First-principles data

Calculations on monoclinic intermetallic Ti3CoAl8 (P2/m, #10) with EV93 yield a N(E) within ~0.4 eV of EF of 0.489 states/eV per atom.
With r2SCAN+rVV10, we obtain for rhombohedral CrS7Sb3Se (R3m, #160) a N(E) within ~0.4 eV of EF of 0.283 states/eV per atom, a spin polarization around the Fermi energy of -6.28 %, a maximum site-projected spin moment of 2.746 μ_B and an enthalpy of mixing ΔH_mix from the R-3m end members CrSb3S8 and CrSb3Se8 of 0.522 meV atom⁻¹.
Calculations on a Sn atom occupying a Ta lattice site (SnTa) in tetragonal TaMoN (tantalum molybdenum nitride) (P4/nmm, #129) (sublattice concentration 1/8) with optB88-vdW yield a N(E) within ~0.4 eV of EF of 0.323 states/eV per atom.
With hybrid DFT (HSE06), we obtain for tetragonal intermetallic NbMo7 (P4/mmm, #123) a N(E) within ~0.4 eV of EF of 0.401 states/eV per atom.